tetragonal Y2Cu2Ag intermetallic in P4/mbm by r2SCAN meta-GGA -> interband part of Im ε(ω) at a photon energy of 3 eV 9.3, interband part of Im ε(ω) at a photon energy of 5 eV 5.4
monoclinic La4BiPS2 in P2/m by r²SCAN+rVV10 -> interband part of Im ε(ω) at a photon energy of 0.5 eV 20, interband part of Im ε(ω) at a photon energy of 0.75 eV 9.3, interband part of Im ε(ω) at a photon energy of 1 eV 5.6, interband part of Im ε(ω) at a photon energy of 1.25 eV 3.4, interband part of Im ε(ω) at a photon energy of 1.5 eV 2.5, interband part of Im ε(ω) at a photon energy of 2 eV 4.3
orthorhombic hafnium titanium copper silicide Hf2TiCu4Si4 in Immm by r2SCAN meta-GGA -> interband part of Im ε(ω) at a photon energy of 0.5 eV 44, interband part of Im ε(ω) at a photon energy of 0.75 eV 21, interband part of Im ε(ω) at a photon energy of 1 eV 23, interband part of Im ε(ω) at a photon energy of 1.25 eV 21, interband part of Im ε(ω) at a photon energy of 1.5 eV 19, interband part of Im ε(ω) at a photon energy of 2 eV 22
monoclinic Hf3CoIn intermetallic in P21/m by r2SCAN meta-GGA -> interband part of Im ε(ω) at a photon energy of 3 eV 17, interband part of Im ε(ω) at a photon energy of 5 eV 8.8
trigonal Mg3RhAg2 intermetallic in P-3m1 by r2SCAN meta-GGA -> interband part of Im ε(ω) at a photon energy of 3 eV 8.1, interband part of Im ε(ω) at a photon energy of 5 eV 3.3
orthorhombic Ag3Al5 intermetallic in Amm2 by r2SCAN meta-GGA -> interband part of Im ε(ω) at a photon energy of 0.5 eV 229, interband part of Im ε(ω) at a photon energy of 0.75 eV 92, interband part of Im ε(ω) at a photon energy of 1 eV 62, interband part of Im ε(ω) at a photon energy of 1.25 eV 47, interband part of Im ε(ω) at a photon energy of 1.5 eV 28, interband part of Im ε(ω) at a photon energy of 2 eV 21
tetragonal barium gold tin silicide BaAu2SnSi in P4/nmm by r2SCAN meta-GGA -> interband part of Im ε(ω) at a photon energy of 0.5 eV 53, interband part of Im ε(ω) at a photon energy of 0.75 eV 19, interband part of Im ε(ω) at a photon energy of 1 eV 15, interband part of Im ε(ω) at a photon energy of 1.25 eV 16, interband part of Im ε(ω) at a photon energy of 1.5 eV 19, interband part of Im ε(ω) at a photon energy of 2 eV 13
tetragonal BaPdAuSn2 intermetallic in P4/nmm by r2SCAN meta-GGA -> interband part of Im ε(ω) at a photon energy of 0.5 eV 55, interband part of Im ε(ω) at a photon energy of 0.75 eV 34, interband part of Im ε(ω) at a photon energy of 1 eV 27, interband part of Im ε(ω) at a photon energy of 1.25 eV 23, interband part of Im ε(ω) at a photon energy of 1.5 eV 22, interband part of Im ε(ω) at a photon energy of 2 eV 13
tetragonal calcium zinc germanide CaZn4Ge3 in P4/mmm by r2SCAN meta-GGA -> interband part of Im ε(ω) at a photon energy of 0.5 eV 43, interband part of Im ε(ω) at a photon energy of 0.75 eV 23, interband part of Im ε(ω) at a photon energy of 1 eV 14, interband part of Im ε(ω) at a photon energy of 1.25 eV 17, interband part of Im ε(ω) at a photon energy of 1.5 eV 29, interband part of Im ε(ω) at a photon energy of 2 eV 24
orthorhombic strontium calcium indium nitride SrCaInN in Cmcm by r2SCAN meta-GGA -> interband part of Im ε(ω) at a photon energy of 3 eV 9.5, interband part of Im ε(ω) at a photon energy of 5 eV 4.0
orthorhombic holmium aluminum silicide Ho2AlSi2 in Immm by r2SCAN meta-GGA -> interband part of Im ε(ω) at a photon energy of 3 eV 16, interband part of Im ε(ω) at a photon energy of 5 eV 9.7
orthorhombic yttrium platinum germanide YPt5Ge2 in Immm by r2SCAN meta-GGA -> interband part of Im ε(ω) at a photon energy of 0.5 eV 38, interband part of Im ε(ω) at a photon energy of 0.75 eV 33, interband part of Im ε(ω) at a photon energy of 1 eV 37, interband part of Im ε(ω) at a photon energy of 1.25 eV 33, interband part of Im ε(ω) at a photon energy of 1.5 eV 25, interband part of Im ε(ω) at a photon energy of 2 eV 24
Nb5W2Mo5 in C2/m by r2SCAN meta-GGA -> interband part of Im ε(ω) at a photon energy of 0.5 eV 61, interband part of Im ε(ω) at a photon energy of 0.75 eV 41, interband part of Im ε(ω) at a photon energy of 1 eV 36, interband part of Im ε(ω) at a photon energy of 1.25 eV 35, interband part of Im ε(ω) at a photon energy of 1.5 eV 30, interband part of Im ε(ω) at a photon energy of 2 eV 26
TiNb3Ga4 in Pmn21 by r2SCAN meta-GGA -> interband part of Im ε(ω) at a photon energy of 0.5 eV 84, interband part of Im ε(ω) at a photon energy of 0.75 eV 61, interband part of Im ε(ω) at a photon energy of 1 eV 43, interband part of Im ε(ω) at a photon energy of 1.25 eV 29, interband part of Im ε(ω) at a photon energy of 1.5 eV 26, interband part of Im ε(ω) at a photon energy of 2 eV 24
monoclinic La4Mg3Ir2 intermetallic in P2/m by r2SCAN meta-GGA -> interband part of Im ε(ω) at a photon energy of 3 eV 9.5, interband part of Im ε(ω) at a photon energy of 5 eV 7.2
cubic Ta3Co intermetallic in Pm-3n by r2SCAN meta-GGA -> interband part of Im ε(ω) at a photon energy of 0.5 eV 84, interband part of Im ε(ω) at a photon energy of 0.75 eV 74, interband part of Im ε(ω) at a photon energy of 1 eV 66, interband part of Im ε(ω) at a photon energy of 1.25 eV 61, interband part of Im ε(ω) at a photon energy of 1.5 eV 52, interband part of Im ε(ω) at a photon energy of 2 eV 41